K$_8$MnGa$_4$Al$_3$O$_{16}$(OH)$_4$ (P1), (001) surface plane, spin polarisation off by DFT-r2SCAN -> surface formation energy 0.14 J m⁻²
Co$_2$BeGe (P$\bar{6}$m2), (10$\bar{1}$0) surface plane by DFT-r2SCAN -> surface formation energy 1.02 J m⁻²
Na$_2$Se$_2$O$_7$ (P$\bar{1}$), (011) surface plane by DFT-r2SCAN -> surface formation energy 0.24 J m⁻²
ReMn$_2$AlC (P4/mmm), (110) surface plane by DFT-r2SCAN -> surface formation energy 2.13 J m⁻²
Cs$_8$MoAs$_{14}$O$_4$ (C2), (011) surface plane by r2SCAN+rVV10 (remark: perhaps lowered by a distortion) -> surface formation energy 0.20 J m⁻²
Ti$_2$VAl (Cmcm), (110) surface plane by DFT-r2SCAN -> surface formation energy 2.07 J m⁻²
YBiFeMoO$_7$ (Cc), (021) surface plane by r2SCAN+rVV10 (remark: perhaps lowered by a distortion) -> surface formation energy 1.01 J m⁻²
Y2Mn3Ga (R-3m), (10-17) surface by DFT-r2SCAN -> surface formation energy 1.33 J m⁻²
ordered Ba$_{1.5}$Sr$_{0.5}$MgIrO$_6$ (Pn$\bar{3}$m), (221) surface plane by DFT-r2SCAN (remark: may be polar) -> surface formation energy 1.33 J m⁻²
Cu$_3$V$_4$O$_{12}$ (Im$\bar{3}$), (411) surface plane by DFT-r2SCAN -> surface formation energy 0.72 J m⁻²
SrRu2O6 (P-31m), (11-22) surface by DFT-r2SCAN -> surface formation energy 0.90 J m⁻²
tetragonal perovskite strontium zirconium oxide, (100) surface plane by DFT-r2SCAN -> surface formation energy 1.29 J m⁻²